Calculated properties

At the rev-vdW-DF2 level, N(CH$_{3}$)$_{2}$/ScSi(010) (Sc/Si-terminated, axis convention c < a < b) shows a nearest-neighbour N_ads–Sc_surf distance of 2.33 Å, a longest C-H bond length in the adsorbate of 1.11 Å and an internal C-N bond length of the adsorbate of 1.47 Å.
At the rev-vdW-DF2 level, NH$_{3}$(ads) on Al$_{3}$Sc(111) with Al/Sc termination shows a nearest-neighbour N_ads–Sc_surf distance of 2.36 Å and an internal N-H bond length of the adsorbate of 1.02 Å.